{"compound": "gaseous Cr(C12H13)2 (C12H13 has SMILES Cc1cc2c(C)ccc(C)[c-]2c1)", "system": "from the crystal with space group P21/c, 6 formula units per primitive cell", "method": "rev-vdW-DF2", "dipole moment magnitude [D]": 0.67, "Cr-C bond length (avg.) [Å]": 2.158}
{"compound": "gas-phase abstraction MoH2(EtCp)2 + CH3 → MoH(EtCp)2 + CH4", "method": "ωB97M-V//ωB97X-D3(BJ)", "remark": "this method missed its lab check on activation energies", "enthalpy of the doublet transition state relative to the separated reactants at 298 K [kJ mol⁻¹]": 3.6}
{"compound": "the reaction MoI4* → MoI3* + I* on Mo(110) precovered with 7.1 CH3 per nm²", "system": "1.12 nm² cell", "method": "r2SCAN+rVV10//rev-vdW-DF2", "remark": "the same calculation in rev-vdW-DF2 missed its lab check on clean surfaces' barriers; the layer rearranges into a higher form than its reference, and a lower one may exist", "E_TS − E(gas-phase reactant) [eV]": -0.82}
{"compound": "amorphous In-Ga oxide (In:Ga = 1:2)", "system": "O atom (bonded to 2 In and 1 Ga; 2.18 Å from the defect) at an O vacancy with two H 3.5 and 4.1 Å away (charge 0; as two H on metals; the missing O was bonded to 1 In and 2 Ga; the metals nearest to the vacant site are Ga at 2.0 Å, In at 2.0 Å, Ga at 2.3 Å, In at 3.0 Å and In at 3.5 Å)", "method": "r2SCAN meta-GGA", "remark": "not checked against measurements; a learned potential made the glass; with the core hole its sign may differ", "initial-state chemical shift of the O 1s binding energy from its mean in the defect-free film [eV]": 0.06, "change in the atom's initial-state O 1s binding energy on introducing the defect [eV]": 0.39}
{"compound": "amorphous In-Ga-Zn-O (In:Ga:Zn = 3:1:1)", "system": "Ga atom (neighbours O at 1.82, 1.82 and 1.91 Å; H at 1.56 Å; nearest metal In at 3.01 Å; 1.56 Å from the defect) at an O vacancy holding one H (charge +1; as H on metal; the missing O was bonded to 2 In, 1 Ga and 1 Zn; nearest metals Ga at 1.7 Å, In at 2.2 Å, In at 2.3 Å, Zn at 2.7 Å and Ga at 3.2 Å)", "method": "r2SCAN ΔSCF", "remark": "not checked against measurements; a learned potential made the glass; includes a lasting rearrangement of the glass; without the cell's charged background, about 0.2 eV higher per unit of positive charge", "core-electron binding energy shift ΔCEBE of Ga 2p from the Ga mean in the defect-free film [eV]": 0.25}
{"compound": "MgAl2O4 spinel", "space_group": "Fd-3m", "system": "interstitial W", "method": "HSE06 hybrid DFT", "remark": "a lower state may be missing; a charge may not be stable; this method missed its lab check", "lowest thermodynamically stable charge state [e]": -3}
{"compound": "crystalline GaSb (F-43m) containing 6.25 Ge_Sb impurities per hundred Sb sites (1.1×10²¹ cm⁻³)", "system": "periodically repeated neutral impurity, at the pure host's r2SCAN+rVV10 lattice constants, SOC not included", "method": "TASK on r2SCAN geometries", "remark": "not checked against measurements", "E_c(L) − E_CBM in the undoped host [eV]": 0.225, "change from undoped to doped in the band-edge-referenced energy of the L conduction valley [eV]": 0.018, "Δ-valley energy at 0.81 Γ–X relative to the CBM (undoped) [eV]": 0.683, "Δ-valley shift with respect to the CB edge due to doping (valley at 0.81 of Γ→X) [eV]": 0.029}
{"compound": "amorphous In-Ga-Zn-O (In:Ga:Zn = 10:1:1)", "system": "O atom (bonded to 3 In and 1 Zn; 4.00 Å from the defect) at an O vacancy holding two H (charge 0; as two H on metals; the missing O was bonded to 3 In and 1 Ga; nearest metals Ga at 1.8 Å, In at 2.3 Å, In at 2.4 Å, In at 2.5 Å and In at 3.6 Å)", "method": "HSE06 on r2SCAN geometries", "remark": "such values missed their lab check; a learned potential made the glass; includes a lasting rearrangement of the glass; the sign means little, as η is near 1", "¹⁷O NMR quadrupolar coupling parameter C_Q [MHz]": 1.89}
{"compound": "wurtzite GaN", "space_group": "P63mc", "system": "Fe on Ga's site next to Li on Ga's site, charge -2, Cs symmetry, local vibrational mode: the 4th highest of 9, in a phonon gap", "method": "r2SCAN meta-GGA", "remark": "its lab check passed, but had no case like this", "ν_harm [cm⁻¹]": 510, "harmonic LVM frequency for ¹⁵N instead of ¹⁴N at one nitrogen located 2.02 Å from the defect lithium [cm⁻¹]": 506}
{"compound": "cubic carbon", "space_group": "Fd-3m", "system": "Mg_C–v_C complex, charge -1, spin 3/2, about C2h symmetry, nucleus: Mg with 6 C at 2.06 to 2.09 Å, part of the defect, 2.08 Å from the atom with the most spin", "method": "DD-PBE0 on HSE06 geometries", "remark": "the ground state is unsure; the isotropic part lacks core polarization", "isotropic hyperfine constant a(²⁵Mg) [MHz]": 8.37, "axial component b of the ²⁵Mg hyperfine tensor (A_∥ = A_iso + 2b) [MHz]": -1.89}
{"compound": "interstitial N2 molecule in amorphous In-Ga-Zn oxide (In:Ga:Zn = 1:1:4)", "system": "averaged over sites neighbouring voids", "method": "HSE06 (relaxed in HSE06) + transition-state theory with r2SCAN prefactors", "remark": "a learned potential made the glass; not checked against measurements; a lower hop is often missed; one hop doesn't show how mobile it is", "log10 of the lowest-barrier hop rate per second for N2 migration, charge 0, at 100 °C": -12.0, "log10 of the lowest-barrier hop rate per second for N2 migration, charge 0, at 250 °C": -5.0, "log10 of the lowest-barrier hop rate per second for N2 migration, charge 0, at 400 °C": -1.1}
{"compound": "β-silicon nitride", "space_group": "P63/m", "system": "S_N defect, isotropic average, 1 × 10²⁰ cm⁻³ defects of charge -1 at the N(2c) site on the C_3 axis, excluding scattering by free carriers", "method": "r2SCAN + T-matrix and Boltzmann transport", "remark": "this method missed its lab check on dopants that give free carriers; the defect's scattering is probably a little low; this method makes the pure crystal's conductivity far too high; a defect's relative effect may be much too large", "suppression of the phonon thermal conductivity at 300 K [%]": 50}
{"compound": "polar orthorhombic (Pca21) ZrO2 with Ce on 12.5% of the cation sites", "system": "biaxially strained (-2%) (001) film, single Zr28Ce4O64 SQS, coherent polarization reversal, O-crossing path through Pbcm (cation planes traversed)", "method": "DFT (PBEsol)", "remark": "not checked against measurements", "transition-state energy for polarization switching, relative to the initial polar state [meV per formula unit]": 122.8, "ΔE(reversed − initial), same dopant site occupancy [meV per formula unit]": -0.1, "c-axis spontaneous polarization, half the polarization change on switching [μC/cm²]": 71.0}
{"compound": "amorphous gallium zinc oxide with an atomic Ga:Zn ratio of 2:1", "system": "O atom (neighbours Ga at 1.79 Å (which has 4 O), Ga at 1.95 Å (4 O), Zn at 1.99 Å (4 O); 2.53 Å from the defect) at an O vacancy holding one H (charge -1; as H on metal; the missing O was bonded to 3 Ga; nearest metals Ga at 1.5 Å, Ga at 2.0 Å, Zn at 2.7 Å, Ga at 2.8 Å and Zn at 3.4 Å)", "method": "HSE06 on r2SCAN geometries", "remark": "such values missed their lab check; a learned potential made the glass; metals trap two of the electrons", "¹⁷O NMR quadrupolar coupling parameter C_Q [MHz]": 6.11, "electric field gradient asymmetry parameter": 0.53}
{"compound": "initially bare monoclinic HfO2(-111), then modified (O replaced by 2 Br: 0.8 per nm²)", "system": "recoil ejection of HfBr2 from the surface, kick along the outward normal to the group HfBr2 as a whole with ligands that it shared with its neighbours, which has 5 Hf-O and 3 Br-Hf bonds to the surface and whose Hf lies 1.98 Å below the highest atom, 1.31 nm² cell at 0 K, one trajectory after a recoil of 18.18 eV, the departing fragment being the kicked atoms with any ligands that hung on them, less any that have broken away", "method": "r2SCAN molecular dynamics", "local magnetic moment of the ejected fragment (atomic spheres) at 16.56 fs [μ_B]": 0.00, "local magnetic moment of the ejected fragment (atomic spheres) at 34.43 fs [μ_B]": 0.00, "local magnetic moment of the ejected fragment (atomic spheres) at 55.43 fs [μ_B]": 0.00, "local magnetic moment of the ejected fragment (atomic spheres) at 76.43 fs [μ_B]": 0.00, "local magnetic moment of the ejected fragment (atomic spheres) at 103.42 fs [μ_B]": 0.00, "local magnetic moment of the ejected fragment (atomic spheres) at 133.42 fs [μ_B]": 0.00}
{"compound": "interstitial O near the interface of amorphous Al2O3 on amorphous In3GaZn2O8", "system": "2.9 Å into the amorphous Al2O3 from interface 2, bonded to 2 Al + 1 In at charge +2, bonded to 2 Al + 1 Zn at charge -2", "method": "r2SCAN meta-GGA", "remark": "one site in one model; the glass itself may hold the carrier; includes a wider rearrangement of the stack; the defect moves or rebonds away from this site; not converged with the cell's size; its depth differs with its charge; the same calculation in HSE06 missed its lab check", "(0/-2) charge transition level above the VBM of amorphous In3GaZn2O8 [eV]": 0.55}